DFT results

DFT (r2SCAN) gives sodium zirconium arsenate (NaZr2(AsO4)3) (R-3c) a band gap pressure coefficient of 4.9 meV/GPa, a theoretical hydrostatic deformation potential of the gap (dE_g/dlnV) of -0.39 eV, a theoretical direct-gap volume deformation potential aV of -0.39 eV and a bulk modulus of 78.9 GPa.
DFT (r2SCAN) gives ScZrInAl (P4mm) an electric field gradient Vzz at Al of -2.88 ×10²¹ V/m², an aluminum electric field gradient (EFG) asymmetry parameter of 0.00, a magnitude of e²qQ/h at the Al site of 10.2 MHz and a highest ν_NQR(Al) of 3.06 MHz.
DFT (r2SCAN) gives HfTaFe4 (F-43m) a spectral reflectance R(λ) at 450 nm of 57 %, a spectral reflectance R(λ) at 550 nm of 59 %, a spectral reflectance R(λ) at 633 nm of 62 % and a spectral reflectance R(λ) at 650 nm of 62 %.
DFT (r2SCAN) gives CaAg (Pm-3m) a silver 4d occupation number per atom of 9.9 and an occupied Ag 4d band center relative to the Fermi level of -5.05 eV.